Calculated properties

crystal, space group, functional, remark, formation energy from the elements [eV/atom]
Ge3La2S6, "R3m, no. 160", hybrid DFT (HSE06), doubtful: it includes the strain energy of another functional's geometry, -1.0
Ca2SnSe3, "P-3m1, no. 164", DFT (r2SCAN), -, -1.7
Ga4AlP2Sb3, R3m, DFT-PBEsol, -, -0.2
Au2Ni3AgIn2, "C222, no. 21", DFT (r2SCAN), -, 0.0